[r²SCAN shifted to the HSE06 gap + SOC] rhombohedral Au3K3Sb2 [R-3m]: n(E ⊥ c) at 589 nm = 4.31, c-axis refractive index at 589 nm = 5.02